Within r²SCAN, interstitial hydrogen in amorphous indium gallium zinc oxide (In:Ga:Zn = 2:3:1) (charge +1, as a hydroxyl whose O is bonded to Ga at 1.95 Å, In at 2.14 Å, with the next O 2.72 Å from H) (remark: a learned potential made the glass; this method's wavenumbers just missed their lab check) is found to have a harmonic ν(O-H) of 3833 cm-1, a d_O-H of 0.961 Å and a Bader charge of the hydrogen atom of 0.60 e.
Within r2SCAN+rVV10, Al-doped polar orthorhombic Hf<sub>0.5</sub>Zr<sub>0.5</sub>O<sub>2</sub> (Pca2₁) with Al on 6.25% of cation sites and charge-compensating vacancies on 1.56% of O sites ((111) film at +2% biaxial strain, one quasi-random Hf15Zr15Al2O63 cell, lowest unconstrained path found for polarization reversal in 32 formula units) is found to have a volume per cation site at the transition state of 33.93 Å³ and a computed bandgap (at the transition state) of 4.03 eV.
the Ruddlesden-Popper phase Ba<sub>3</sub>Ti<sub>2</sub>O<sub>7</sub> ((001) film at -2% biaxial strain, space group I4/mmm) was studied in PBEsol (remark: not checked against measurements), where its strain-induced energy change ΔE from the zero-stress state equals 90.1 meV per formula unit and its mean biaxial stress (negative if compressive) equals -4.9 GPa.
Within HSE06, the oxygen vacancy near the interface between nitrided SiO<sub>2</sub> and the polar faces of 4H-SiC (0.6 Å into the amorphous SiO2 from interface 2, the C face, (000-1), of 4H-SiC against nitrided SiO2, at a site bonded to 1 C + 1 Si, Fermi level at the VBM of 4H-SiC, against O2 molecules) (remark: one site in one model; not checked against measurements) is found to have an E<sub>f</sub> (q = 0) of 2.34 eV, an E<sub>f</sub> (q = -1) of 7.53 eV and an E<sub>f</sub> (q = -2) of 11.17 eV.
a ferroelectric Pca2_1 ZrO<sub>2</sub>(001) film sandwiched between W-terminated WN(0001) electrodes under short-circuit conditions (8 cation planes thick, NiAs-type WN strained to fit the film, abrupt single-domain model, polarization counted from cubic fluorite) was studied in HSE06 band edges on the r2SCAN+rVV10 line-up (remark: this method missed its lab check; the electrode is strained by up to 6.8%), where its Φ<sub>n</sub> (P pointing away from the interface) equals 2.37 eV, its electron Schottky barrier height with polarization pointing toward the interface equals 2.35 eV, its E<sub>F</sub> − E<sub>V</sub> at the interface that the polarisation points away from equals 3.20 eV and its hole barrier Φ<sub>h</sub> at the interface with positive bound polarization charge equals 3.22 eV.
Within rev-vdW-DF2, the reaction MoH2Cp2* + O* → MoH2(cyclo[CCHCHCHCH])(Cp)* + OH* on Mo(321) (remark: a much lower path may exist) is found to have a carbon-hydrogen distance in the activated complex (bond being broken) of 1.52 Å, a hydrogen-oxygen distance in the activated complex (bond being formed) of 1.20 Å, an imaginary frequency of the transition state (magnitude, rigid slab) of 1359 cm-1, a q<sub>ads</sub>(TS), net Bader charge of -1.74 e and a ZPVE correction to the forward barrier height of -0.02 eV.
aqueous Si–N cleavage of the Si(NH<sub>2</sub>)<sub>3</sub>-NHSi(NH<sub>2</sub>)<sub>3</sub> cluster model of SiN_x with water as the reactant and H<sub>3</sub>PO<sub>4</sub> as the promoter (3 further explicit waters, etchant at 1 mol/L, associative path) was studied in r2SCAN-D4/SMD//B3LYP-D4 (remark: this method missed its lab check), where its Gibbs free energy change at 25 °C on going from the separated reactants to transition state 4 (breaking of the Si-N bond) equals -56.5 kJ/mol and its Gibbs free energy change from the separated reactants to the product complex at 25 °C equals -128.4 kJ/mol.
Within r2SCAN+rVV10, the reaction N(surface) + H2O(g) + 1/2 H2(g) → O(surface) + NH3(g) on initially bare cubic TaN(100), after replacing 10.4 N per nm² by O (0.77 nm² cell) (remark: not checked against measurements; a rebuilt layer, which a real surface needn't reach; the starting surface has a lower form) is found to have a mean energy change of the reaction on going from zero to this coverage of -1.24 eV and an average reaction energy from 7.8 per nm² to this coverage of -1.46 eV.
an isolated pair of neutral Na and Nb atoms (lowest electronic state found, relative to the separate atoms) was studied in scalar-relativistic ωB97M-V (remark: not checked against measurements), where its interaction potential at an internuclear distance of 1.1 Å equals 56.97 eV, its interaction potential at an internuclear distance of 1.2 Å equals 38.32 eV, its interaction potential at an internuclear distance of 1.3 Å equals 25.43 eV, its interaction potential at an internuclear distance of 1.4 Å equals 16.88 eV, its interaction potential at an internuclear distance of 1.5 Å equals 11.28 eV and its interaction potential at an internuclear distance of 1.6 Å equals 7.612 eV.
The band of the scissor of NH2 bonded to Hf and N (one mode per cell) at the reacting site after the step O-HfCl3* + N2H4 → O-HfCl2(NHNH2)* + HCl (earlier: HfCl4 binds at O-H and loses Cl as HCl) on α-cristobalite SiO<sub>2</sub>(101) surface with 4.9 single silanol groups per nm² (1.6 nm² cell) was studied in r2SCAN+rVV10 (remark: not checked against measurements; the product may have lower forms), where its infrared intensity per cell for polarization perpendicular to the surface equals 5.9 km/mol.
Within r2SCAN+rVV10//rev-vdW-DF2, H<sub>2</sub> adsorbed on the Al/Ni-terminated NiAl(110) surface (remark: the same calculation in rev-vdW-DF2 missed its lab check) is found to have an adsorption energy E<sub>ads</sub> (negative = bound) of -0.04 eV.
Within rev-vdW-DF2, SiClI<sub>3</sub> on the Si-terminated PtSi(011) surface (axes b < a < c) (remark: this method missed its lab check on binding energies; a pose with a barely broken bond is lower; some starts fell apart, so it may be short-lived) is found to have a harmonic Gibbs free energy of adsorption at 10 Pa and 200 °C of 0.65 eV, a harmonic Gibbs free energy of adsorption at 10 Pa and 300 °C of 0.92 eV and a harmonic Gibbs free energy of adsorption at 10 Pa and 400 °C of 1.18 eV.
Within PBEsol (partly with r2SCAN force constants) + T-matrix and Boltzmann transport, a Pb dopant on a C site in 3C-SiC (neutral, 1e20 defects/cm³) (remark: the same calculation in r2SCAN missed its lab check) is found to have a reduction in lattice thermal conductivity at room temperature of 71 % and an increase in thermal resistivity at room temperature of 5.0 m K/kW.
a shorted capacitor of wurtzite Al0.67Sc0.33N (0001) between Al(111) electrodes (8 cation planes thick, ordered alloy with zigzag chains of the rarer cation, fcc Al strained to fit the film, abrupt single-domain model, with 1/3 N removed and 1/3 O added for each outermost cation at its top interface) was studied in TASK on r2SCAN+rVV10 geometries (remark: not checked against measurements; an electrode reconstructed), where its difference in average electron barrier height of the two interfaces (polarization up minus down) equals -0.35 eV.
Within harmonic transition-state theory on RPBE//rev-vdW-DF2, the reaction Cu(acac)2* → Cu(acac)* + acac* on Al-terminated θ-CuAl2(001) precovered with 1.1 acac per nm² (1.83 nm² cell, acac: acetylacetonate) (remark: it may split as it lands; the barrier may be far too high, as the path may not begin at the reactant's lowest pose; the surface itself rearranges; may be too fast, as any rise to the separated fragments isn't counted) is found to have a log10(k<sub>f</sub>/s⁻¹) at 200 °C of 3.1, a log10(k<sub>f</sub>/s⁻¹) at 300 °C of 4.8 and a log10(k<sub>f</sub>/s⁻¹) at 400 °C of 6.1.
Within RPBE//r2SCAN+rVV10, the etch step (*Ge)(*Si)(*SiH)SiF + HF(g) + H2O(g) → (*Si)(*SiH)SiF2 + *GeH + H2O(g) (HF breaking the Si-Ge back bond, with H2O as the proton's relay; Ge in place of one of the site's Si neighbours) on Si(100)-(2×1), with one H on each dimer atom (1.18 nm² cell) (remark: not checked against measurements) is found to have a total co-adsorption energy of the two molecules in the initial state, negative for binding of -0.06 eV, an E<sub>rxn</sub>, isolated reactants to isolated products of -0.19 eV, a reaction energy from the separated reactants to the adsorbed products, before desorption of -0.09 eV and a product desorption energy of -0.10 eV.
An H atom (of a hydroxyl; nearest O at 0.986 and 1.80 Å; its O has In at 2.22 Å (which has 5 O), In at 2.30 Å (6 O), In at 2.45 Å (6 O)) at interstitial H (charge +1; as a hydroxyl; nearest metals In at 2.6 Å, Ga at 2.6 Å, In at 2.6 Å, Ga at 2.6 Å and In at 2.9 Å) in amorphous In-Ga-Zn-O (In:Ga:Zn = 2:1:1) was studied in LAK on r2SCAN geometries (remark: such values missed their lab check, which had only other elements; a learned potential made the glass; includes a lasting rearrangement of the glass), where its ²H QCC (C_Q) equals 0.231 MHz and its asymmetry parameter of the nuclear quadrupole interaction equals 0.11.
the reaction Ni(CH2CHCH2)(Cp)* + H* → Ni(CH2CHCH2)* + CpH* on Ni(111) was studied in harmonic transition-state theory on r2SCAN+rVV10//rev-vdW-DF2 (remark: the same calculation in rev-vdW-DF2 missed its lab check on barriers; the path may rise further; a lower path, on which other bonds change too, may exist; only an estimate, as no saddle converged), where its log10(k<sub>f</sub>/s⁻¹) at 200 °C, per site at unit coverages equals 6.5, its log10(k<sub>f</sub>/s⁻¹) at 300 °C, per site at unit coverages equals 7.5, its log10(k<sub>f</sub>/s⁻¹) at 400 °C, per site at unit coverages equals 8.1 and its log10 of the reverse rate constant in s⁻¹ at 300 °C, per site at unit coverages equals 1.8.
Within r2SCAN-D4//rev-vdW-DF2, gaseous TiC10H27N3Si in the saturated vapor over solid Ti2(C6H15NSi)2(NMe2)4 (C6H15NSi has SMILES CC(C)(C)[Si](C)(C)[N-2]) (molecular crystal, space group P21/c, 2 formula units per primitive cell) (remark: the same calculation in rev-vdW-DF2 missed its lab check on differences between like compounds; melting and decomposition are ignored; this method overstates metal-organics' vapor pressures, on average over tenfold) is found to have a mole fraction at the temperature giving a vapor pressure of 1 Torr of 9.3e-22.
Within r²SCAN, the Σ75 (7-51)[11-2] symmetric tilt grain boundary in CsCl-type IrAl (remark: not checked against measurements) is found to have an excess energy of the grain boundary per unit area of 1.594 J/m² and an interface excess volume per area of 0.48 Å.
Within r²SCAN, an O atom (neighbours In at 2.10 Å (which has 4 O), In at 2.15 Å (6 O), In at 2.26 Å (6 O), In at 2.39 Å (4 O); 2.53 Å from the defect) at interstitial H (charge -1; as H on metal; nearest metals In at 1.8 Å, In at 2.7 Å, In at 2.7 Å, In at 3.1 Å and In at 3.1 Å) in amorphous In-Ga-Zn-O (In:Ga:Zn = 10:1:1) (remark: not checked against measurements; a learned potential made the glass; usually not the lowest form at this charge; without the cell's charged background, about 0.2 eV higher per unit of positive charge; with the core hole its sign may differ) is found to have an O 1s binding energy shift without final-state effects, relative to the O average in the defect-free film of 0.63 eV and an initial-state O 1s core-level shift (CLS) from the same atom's binding energy in the pristine structure of -0.60 eV.
perovskite CaTiO3 with 1 Al for Ti and 1 F for O in 8 formula units (lowest arrangement found, stress-free, space group P1, pseudocubic axes a ≤ b ≤ c) was studied in LDA (remark: not checked against measurements; the cell is polar, so this may be a frozen ferroelectric's response; includes local shifts around the defects), where its point-charge polarization with formal ionic charges equals 4.0 μC/cm2.
Within HSE06 on r2SCAN geometries, an In atom (neighbours O at 2.19, 2.19, 2.20, 2.23 and 2.24 Å; H at 1.83 Å; nearest metal Ga at 2.95 Å; 1.83 Å from the defect) at an O vacancy holding one H (charge -1; as H on metal; the missing O was bonded to 3 In; nearest metals In at 1.4 Å, In at 2.1 Å, In at 2.3 Å, Zn at 2.9 Å and Zn at 3.3 Å) in amorphous In-Ga-Zn-O (In:Ga:Zn = 4:2:3) (remark: such values missed their lab check, which had only other elements; a learned potential made the glass; it may ionize in a larger cell; metals trap two of the electrons, and in HSE06 such forms are almost never as stable as charge +1) is found to have a C_Q (e²qQ/h) of ¹¹⁵In of -186 MHz and an asymmetry parameter of the nuclear quadrupole interaction of 0.74.
A Mg dopant on a Ga site in β-Ga<sub>2</sub>O<sub>3</sub> (C2/m) (octahedral Ga site, charge -1, no free-carrier scattering, 1e20 defects/cm³) was studied in r2SCAN + T-matrix and Boltzmann transport (remark: this method missed its lab check on dopants that give free carriers; the defect's scattering is probably a little low; the longest shear waves are probably too slow), where its ⟨τ<sub>ph</sub>-def⁻¹⟩ at 1 THz equals 0.057 ns⁻¹.
the Al-terminated θ-CuAl2(110) / one sheet of h-BN / Al-terminated θ-CuAl2(110) junction (listed from the bottom up, matched at 1:4:1 surface cells, strained by up to 2.2%, each crystal's close-packed rows turned from the last one's by 28° then 28°, taking the sheet's zigzag rows) was studied in rev-vdW-DF2 (remark: the same calculation in r2SCAN missed its lab check; an idealized interface), where its work of adhesion (between the h-BN and the upper CuAl2) equals 0.38 J/m².
Within r²SCAN, Pb on Hf's site in monoclinic HfO2 (P21/c) (in its lowest form at each charge) (remark: not checked against measurements) is found to have a charge-state transition level (0/2-) referenced to the VBM of 2.46 eV, a pressure derivative of the (0/-2) level position above the valence-band maximum of 40 meV/GPa and a linear pressure coefficient of E<sub>CBM</sub> − ε(0/-2) of -34 meV/GPa.
Within r2SCAN+rVV10, MoOCl<sub>4</sub> on H-terminated diamond(100)-(2×1), one H per dimer atom (coverage 0.99 per nm², intact) (remark: not checked against measurements; the gap nearly closes, so it's sensitive to the cell and method) is found to have an adsorption energy (negative if bound) of -0.93 eV.
Within LDA on r2SCAN+rVV10 geometries, an MFM capacitor at V = 0 (film: Pca21 Hf<sub>0.5</sub>Zr<sub>0.5</sub>O<sub>2</sub> (001), both electrodes: W (110)) (8 cation planes thick, ordered alloy, bcc W strained to fit the film, abrupt single-domain model, polarization counted from cubic fluorite, with Nb in place of all the outermost cations and 1/2 O added for each outermost cation at its top interface, at the bottom electrode) (remark: the same calculation in r2SCAN+rVV10 missed its lab check; includes any change in the interface's bonding) is found to have an n-type Schottky barrier for P away from the electrode relative to P toward it of -0.30 eV.
An O atom (bonded to 1 In, 2 Ga and 1 Zn; 3.84 Å from the defect) at an O vacancy holding two H (charge +2; as one H on metal and a hydroxyl; the missing O was bonded to 3 Zn; nearest metals Zn at 1.8 Å, Zn at 2.2 Å, Zn at 2.5 Å, Zn at 3.2 Å and In at 3.7 Å) in InGaZnO<sub>4</sub> (amorphous, quench rate = 270 K/ps) was studied in r²SCAN (remark: such values missed their lab check; a learned potential made the glass), where its nuclear quadrupole coupling constant C_Q of ¹⁷O equals 3.50 MHz and its asymmetry parameter of the nuclear quadrupole interaction equals 0.37.
gaseous TaO(OMe)3 (name: trimethoxooxotantalum) was studied in ωB97X-D3(BJ), where its zero point energy (ZPE) equals 3.509 eV.
Within CCSD(T)//PBE0-D3(BJ), the gas-phase reaction [In(vinyl)Cl2]2 → 2 In(vinyl)Cl2 (remark: not checked against measurements) is found to have a dissociation enthalpy (T = 298 K) of 125.9 kJ/mol.
a single indium atom on the (0001) face of cobalt was studied in RPBE, where its distance to the closest Co atom at the energetically most favorable site equals 2.77 Å, its adsorption height at the most stable site, measured from the clean surface's topmost atom equals 2.38 Å, its net Bader charge at the lowest-energy adsorption site equals 0.36 e and its abs(m<sub>s</sub>) of the adatom from Hirshfeld partitioning, lowest-energy adsorption site equals 0.12 μB.